First-principles data

crystal & functional & distance to the nearest Cl atom (at the easiest hop's saddle) [Å] & height above the clean surface's outermost atom (at the easiest hop's saddle) [Å] & Bader charge (at the easiest hop's saddle) [e] & magnitude of its Hirshfeld spin moment (at the easiest hop's saddle) [μB] \\
\hline
one Sb adatom on Cl/Si(100)-(2×1) with Cl–Si–Si–Cl dimers & r2SCAN+rVV10 & 3.79 & 3.26 & 0.04 & 2.88 \\